Calculated properties

r²SCAN predicts that GdAgGe28Te6Se24 (Pm) has a density of 5.42 g/cm³, an energy above competing phases of 81 meV/atom and a cohesive energy of 3.36 eV/atom. r²SCAN predicts that orthorhombic Be2GeSiN4 (Pmn21, #31) has a formation energy of -1.08 eV/atom. evGW0 predicts that orthorhombic Zn3MoN4 (Pmn21, #31) has a theoretical band gap of 3.55 eV. r²SCAN gives Ba2LaSF5 (P4/nmm) a magnetic moment of 0.00 μB/atom.